Simulation summary

- monoclinic RbInI2 in C2/c: BLYP (remark: doubtful: it includes the strain energy of another functional's geometry) formation energy per atom -1.14 eV atom⁻¹
- tetragonal BaCuInSi2 in I-4m2: DFT (r2SCAN) formation energy per atom -0.25 eV atom⁻¹
- orthorhombic Na7LiO4 in Imm2: DFT-PBEsol cell volume per atom 15.5 Å^3/atom
- monoclinic Al3Ga2Sb2As3 in Cm, biaxially strained by -1% in the (001) plane: PET-OMAD-S (machine-learned potential) cell volume per atom 24.7 Å^3/atom
- rhombohedral LuAuTe2 in R-3m: BLYP electron effective mass 0.20 m_e
- Mg3ZnSi2O8 in Cm, +2% uniaxial strain along [001]: RS-DDH computed min. direct gap 6.900 eV
- CaAg3B in P-6m2, on the lattice of CaPt3B: vdW-DF-C09 density of states N(E) averaged over approximately E_F ± 0.2 eV 0.404 states/eV per atom
- Zn2Y2Cu2As3P in Cm, +2% biaxial strain in the (001) plane: DFT-PBEsol energy relative to the unstrained structure 5.397 meV/atom, mean biaxial stress (tension positive) 2.423 GPa
- LuNbO4 in Cmcm: r2SCAN+D3(BJ) total (electronic + ionic) dielectric constant 9.9; vs measured: LuNbO4 (C2/c): static permittivity = 17.4 (ceramic, microwave frequency (GHz))
- rhombohedral BiAlF6 in R-3: hybrid DFT (HSE06) computed min. direct gap 7.073 eV
- cubic FeIr7 in Fm-3m, pressurized to 5 GPa: hybrid DFT (HSE06) (remark: not the ground state; without LO-TO splitting) top zone-centre optical mode 224 cm^-1
- hexagonal BaMgSe2 in P6_3/mmc: hybrid DFT (HSE06) wavenumber of the lowest-lying optical phonon at the Brillouin zone centre (negative if imaginary) 47.04 cm^-1